When the reaction N-H* + Ru(EtCp)(NC4H4) → N-Ru(EtCp)* + pyrrole (Ru(EtCp)(NC4H4) = (ethylcyclopentadienyl)(pyrrolyl)ruthenium) at a full inhibitor layer of acetic acid (bound by AcOH + NH2* → C2H3O2* + NH3; 4.3 per nm²) on amorphous Si3N4 with 4.3 NH2 and 4.3 NH per nm² (1.16 nm² cell, gas at 10 Pa) is calculated with transition-state theory on optB88-vdW//r²SCAN+rVV10 (remark: not checked against measurements; its edge-sharing tetrahedra may be unusually reactive; one patch of a glass that a learned potential made; the slab has a lower form; with estimated vibrations), the log10 of the net rate per site in s⁻¹, ignoring competing reactions (150 °C) is -15.6, the log10 of the net rate per site in s⁻¹, ignoring competing reactions (250 °C) is -12.9 and the log10 of the net rate per site in s⁻¹, ignoring competing reactions (350 °C) is -11.1.
When an H atom (of a hydroxyl; nearest O at 0.970 and 2.37 Å; its O has Zn at 2.03 Å (which has 5 O), Zn at 2.07 Å (4 O), In at 2.48 Å (6 O)) at interstitial H (charge -1; as a hydroxyl; nearest metals Zn at 2.4 Å, Zn at 2.5 Å, Zn at 2.6 Å, In at 2.8 Å and Zn at 3.1 Å) in amorphous multicomponent oxide with In, Ga and Zn cations in a mole ratio of 1:1:2 is calculated with LAK on r²SCAN geometries (remark: such values missed their lab check, which had only other elements; a learned potential made the glass; it may ionize in a larger cell; metals trap two of the electrons, and in HSE06 such forms are almost never as stable as charge +1), the quadrupole coupling C_Q of ²H is 0.290 MHz and the field-gradient asymmetry η is 0.05.
When Ti-doped wurtzite Al₀.₇₅Sc₀.₂₅N with Ti on 12.5% of cation sites and charge-compensating vacancies on 4.17% of cation sites (unstressed, disorder represented by a single Al₂₈Sc₁₂Ti₆N₄₈ quasirandom cell) is calculated with DFT (LDA), the static permittivity perpendicular to c (at fixed strain) is 11.13 and the static permittivity along c (at fixed strain) is 30.20.
We ran r²SCAN+rVV10 on t-phase HfO₂ (P42/nmc) with 3.12% Ba (cation-site basis) and 1.56% compensating O vacancies (O-site basis) (in-plane cell vectors of the polar phase's (111) plane scaled by -3% biaxial strain, own orientation of lowest energy, one special quasi-random Hf₃₁BaO₆₃ cell) (remark: the tetragonal cell is distorted, and is tetragonal only on average) and found that its mean Bader charge of Ba is 1.53 e, its mean Bader charge of Hf is 2.73 e and its mean Bader charge of O is -1.36 e.
We ran harmonic transition-state theory on optB88-vdW//rev-vdW-DF2 on SiH₂F₂* → SiHF₂* + H* on the Si-terminated NbSi₂(101̄2) surface (remark: the same calculation in rev-vdW-DF2 missed its lab check on barriers) and found that its log10 of the forward rate constant in s⁻¹ (200 °C) is 12.7, its log10 of the forward rate constant in s⁻¹ (300 °C) is 12.8, its log10 of the forward rate constant in s⁻¹ (400 °C) is 12.9, its log10 of the backward rate constant in s⁻¹ (300 °C, per site at unit coverages) is 9.7 and its log10 of the reaction probability per collision from the gas (300 °C) is 0.0.
We ran hybrid DFT (HSE06) on the complex formed by interstitial H and a substitutional P impurity at the Si site in α-quartz silica (charge -1, spin 1/2, about C1 symmetry, nucleus: Si with 4 O at 1.59 to 1.63 Å, 2.97 Å from the atom with the most spin) (remark: this charge is never the stable one; the isotropic part lacks core polarization) and found that its isotropic ²⁹Si hyperfine coupling a is -13.1 MHz and its axial ²⁹Si hyperfine coupling b (A∥ = a + 2b) is -1.58 MHz.
When an isolated neutral S–Sr atom pair (most stable electronic state found, E = 0 for the dissociated atoms) is calculated with scalar-relativistic ωB97M-V (remark: not checked against measurements), the interaction energy (1.1 Å apart) is 82.03 eV, the interaction energy (1.2 Å apart) is 53.86 eV, the interaction energy (1.3 Å apart) is 35.70 eV, the interaction energy (1.4 Å apart) is 24.12 eV, the interaction energy (1.5 Å apart) is 16.31 eV and the interaction energy (1.6 Å apart) is 10.53 eV.
When the gas-phase dissociative ionization e⁻ + Al(tBu)2 → Al(tBu)⁺ + tBu + 2 e⁻ is calculated with B2GP-PLYP-D3(BJ)//ωB97X-D3(BJ) (remark: not checked against measurements), the thermochemical threshold energy at 0 K is 8.25 eV.
We ran r²SCAN on HSE06 geometries on a vacancy of O next to a vacancy of O in wurtzite ZnO (P63mc) (charge +1, spin 1/2, about C1 symmetry, nucleus: O with 4 Zn at 1.95 to 1.99 Å, 1.95 Å from the atom with the most spin) (remark: this charge is never the stable one) and found that its quadrupole coupling eQVzz/h of ¹⁷O is -0.80 MHz and its net spin on the atom (in its Voronoi cell) is 0.025 electrons.
We ran LAK on r²SCAN geometries on a Ga atom (neighbours O at 1.80, 1.83 and 1.84 Å; nearest metal Zn at 3.08 Å; 1.89 Å from the defect) at an O vacancy (charge +1; the missing O was bonded to 2 Ga and 1 Zn; nearest metals Ga at 1.6 Å, Ga at 1.9 Å, Zn at 2.1 Å, Zn at 3.0 Å and In at 3.2 Å) in amorphous multicomponent oxide with In, Ga and Zn cations in a mole ratio of 2:1:2 (remark: not checked against measurements; a learned potential made the glass; the isotropic part lacks core polarization; this form is never the stable one in HSE06) and found that its isotropic ⁶⁹Ga hyperfine coupling is 287 MHz, its principal ⁶⁹Ga hyperfine value (smallest in size) is 252 MHz, its principal ⁶⁹Ga hyperfine value (middle in size) is 255 MHz and its principal ⁶⁹Ga hyperfine value (largest in size) is 353 MHz.
When La substituting for Zr in a TiN(001)/monoclinic ZrO₂(010)/TiN(001) stack carrying 5.5 extra O atoms per nm² (monoclinic ZrO₂ region, 5.9 Å away from the last atomic plane of the electrode at interface 1, bonded to 7×O, 9.2×10¹³ cm⁻²) is calculated with LAK (remark: one site in one model; not checked against measurements), the formation energy at the electrode's Fermi level (against double hcp La and hcp Zr) is 1.51 eV.
When gaseous Cu(nacnac)(NH3) (name: ammine(N,N'-dimethyl-2,4-pentanediiminato)copper) is calculated with ωB97X-D3(BJ), the shortest Cu-N distance (center to ligand) is 1.949 Å, the longest Cu-N distance (center to ligand) is 2.047 Å, the smallest N-Cu-N angle is 103 degrees and the largest N-Cu-N angle is 131 degrees.
When the gas-phase reaction MoOF3 → MoF3 + O is calculated with r²SCAN-D4//PBE0-D3(BJ) (remark: not checked against measurements), the bond dissociation enthalpy at 298 K is 609.2 kJ/mol.
When the Σ41 (540)[001] symmetric tilt grain boundary in fcc Al is calculated with DFT (r2SCAN) (remark: not checked against measurements), the work of separation is 1.82 J/m².
When the reaction Si-O + H2O → Si-OH + H-O of one molecule with one Si-O bond in a-Al₂SiO₅ (at a representative 1.66 Å Si–O bond, with the attacked Si coordinated by 4 O, and the leaving O by 1 Si and 2 Al at 106° and 116° to that bond) is calculated with PBE0-D3(BJ) on r²SCAN+rVV10 geometries (remark: a learned potential made the glass), the calculated gap of the cell at Γ (before the molecule comes) is 6.51 eV and the calculated gap of the cell at Γ (with the molecule beside it, before it reacts) is 6.54 eV.
We ran r²SCAN+rVV10 on wurtzite GaN containing 33.3 at.% erbium relative to total cations (unstressed, disorder represented by a single Ga₃₂Er₁₆N₄₈ quasirandom cell) (remark: not checked against measurements) and found that its static permittivity perpendicular to c (at fixed strain) is 10.98 and its static permittivity along c (at fixed strain) is 13.89.